CuInZrS3 in Cmcm, #63, holes | HSE06 + SOC | maximum S²σ/τ at 300 K 7.0 ×10¹⁰ W/(m K² s) | maximum S²σ/τ at 600 K 19 ×10¹⁰ W/(m K² s) | maximum S²σ/τ at 900 K 31 ×10¹⁰ W/(m K² s)
pyrochlore La2Ti2O7 in Fd-3m, electrons | HSE06 + SOC | maximum PF/τ at 300 K with a Seebeck coefficient of at least 100 μV/K in magnitude 7.8 ×10¹⁰ W/(m K² s)
Ag2Sc2TiS6 in P-31m, #162, holes | HSE06 + SOC | maximum S²σ/τ at 300 K 28 ×10¹⁰ W/(m K² s) | maximum S²σ/τ at 600 K 63 ×10¹⁰ W/(m K² s) | maximum S²σ/τ at 900 K 92 ×10¹⁰ W/(m K² s)
Mg2SiO4 in P-3m1, #164, mobile electrons | r²SCAN + SOC | maximum S²σ/τ at 300 K 2.7 ×10¹⁰ W/(m K² s) | maximum S²σ/τ at 600 K 7.5 ×10¹⁰ W/(m K² s) | maximum S²σ/τ at 900 K 14 ×10¹⁰ W/(m K² s)
ZnInGaSe2S2 in P1, #1, mobile electrons | HSE06 + SOC | maximum S²σ/τ at 300 K 1.8 ×10¹⁰ W/(m K² s) | maximum S²σ/τ at 600 K 5.0 ×10¹⁰ W/(m K² s) | maximum S²σ/τ at 900 K 8.9 ×10¹⁰ W/(m K² s)
LiSrTa2O6(OH) in Ama2, #40, holes | HSE06 + SOC | maximum S²σ/τ at 300 K 14 ×10¹⁰ W/(m K² s) | maximum S²σ/τ at 600 K 37 ×10¹⁰ W/(m K² s) | maximum S²σ/τ at 900 K 50 ×10¹⁰ W/(m K² s)
NaCa4(BO3)3 in Ama2, electrons | HSE06 + SOC | maximum S²σ/τ at 300 K 3.1 ×10¹⁰ W/(m K² s) | maximum S²σ/τ at 600 K 8.7 ×10¹⁰ W/(m K² s) | maximum S²σ/τ at 900 K 15 ×10¹⁰ W/(m K² s)
Ca4GeS5 in I4, #79, holes | r²SCAN + SOC | maximum S²σ/τ at 300 K 21 ×10¹⁰ W/(m K² s) | maximum S²σ/τ at 600 K 29 ×10¹⁰ W/(m K² s) | maximum S²σ/τ at 900 K 31 ×10¹⁰ W/(m K² s)
orthorhombic SrSnO3 in Pnma, holes | r²SCAN + SOC | maximum S²σ/τ at 300 K 18 ×10¹⁰ W/(m K² s) | maximum S²σ/τ at 600 K 36 ×10¹⁰ W/(m K² s) | maximum S²σ/τ at 900 K 41 ×10¹⁰ W/(m K² s)
Rb2SiAs2 in Ibam, #72, mobile electrons | HSE06 + SOC | maximum PF/τ at 300 K with a Seebeck coefficient of at least 100 μV/K in magnitude 11 ×10¹⁰ W/(m K² s)
BaAu2SnS4 in C222_1, #20, holes | r²SCAN + SOC (remark: The undoped crystal's own electrons and holes change the coefficient by 10 μV/K or more up to 10¹⁸ per cm³ at 900 K, and the second set's often at heavier doping and lower temperature too. Those values hang on the gap, and on giving electrons and holes the same relaxation time. r2SCAN usually makes a gap too narrow. HSE06 gives these bands a gap of 1.40 eV) | maximum S²σ/τ at 300 K 3.1 ×10¹⁰ W/(m K² s) | maximum S²σ/τ at 600 K 8.1 ×10¹⁰ W/(m K² s) | maximum S²σ/τ at 900 K 13 ×10¹⁰ W/(m K² s)
SrTiF6 in Fm-3m, #225, holes | HSE06 + SOC (remark: The holes are so heavy that they may hop rather than move in bands, which the calculation assumes) | maximum S²σ/τ at 300 K 21 ×10¹⁰ W/(m K² s) | maximum S²σ/τ at 600 K 21 ×10¹⁰ W/(m K² s) | maximum S²σ/τ at 900 K 19 ×10¹⁰ W/(m K² s)